First-principles data

r²SCAN gives ZrCu2Ge2 [I4/mmm] a R(450 nm) of 49 %, a R(550 nm) of 56 %, a R(633 nm) of 56 % and a R(650 nm) of 57 %.
r2SCAN+rVV10 predicts that O6PaRb8 [R-3] has a R(450 nm) of 14 %, a R(550 nm) of 11 %, a R(633 nm) of 8 % and a R(650 nm) of 8 %.